Simulation summary

When Sr3AlSbO7 (I4mm) is calculated with r2SCAN, the α_e is 2.48, the electron polaron binding energy is 156 meV, the conduction-band polaron mass is 0.94 m_e, the hole–LO-phonon Fröhlich coupling α_h is 4.43, the hole polaron binding energy is 285 meV and the mean longitudinal optical phonon energy is 61 meV.

When C5H9N2O8Tb (C2221) is calculated with r²SCAN+rVV10 and r²SCAN, the frequency of the strongest IR mode is 1624 cm^-1, the integrated intensity of the strongest infrared absorption band is 1638 km/mol, the ΣI_IR is 14532 km/mol and the wavenumber of the highest-lying longitudinal polar phonon is 3483 cm^-1.